First-principles data

## bare W(110), reaction MoCl5 → MoCl5* (between the inhibitors) at a full inhibitor layer of iodoethane (bound by EtI → C2H4* + I* + ½ H2; 2.7 per nm²), 1.48 nm² cell
rev-vdW-DF2//r2SCAN+rVV10 results
remark: not checked against measurements; the adsorbed precursor is ionized, so this holds only at about one per cell; the inhibitors move aside, over an unknown barrier; the top may be a constrained point on the way into the layer
activation barrier (from the adsorbed state): 0.14 eV